hybrid DFT (HSE06) predicts that In_Al in a-Al0.4O0.6 (site-to-site average) (remark: this method failed its lab check; a learned potential made the glass) has a (-1/0) charge transition level above the VBM of 5.19 eV, a (-1/0) charge transition level below the CBM of 0.27 eV, a (-2/-1) charge transition level above the VBM of 4.02 eV, a (-2/-1) charge transition level below the CBM of 1.44 eV, a (-2/0) charge transition level above the VBM of 4.61 eV and a (-2/0) charge transition level below the CBM of 0.86 eV.

DFT (r2SCAN) predicts that a-B22Cu56P22 (remark: a learned potential made the glass; this method failed its lab check) has a sum of electronic and vibrational thermal conductivities at 300 K of 3.00 W m-1 K-1, an electron thermal conductivity at 300 K of 2.56 W m-1 K-1 and a phonon thermal conductivity at 300 K of 0.44 W m-1 K-1.

hybrid DFT (HSE06) predicts that interstitial N in amorphous Sc2O3 (remark: this method missed its lab check; a learned potential made the glass) has a SD of vertical charge transition level from E_VBM across defect sites (q: -3 → -2) of 0.38 eV.

r2SCAN+rVV10 gives a-Si0.91Zr0.09OxNy (N/(N+O) = 0.39) (remark: a learned potential made the glass) a specific heat capacity in the harmonic approximation at 500 K of 0.882 J/(g K) and a specific heat capacity in the harmonic approximation at 600 K of 0.942 J/(g K).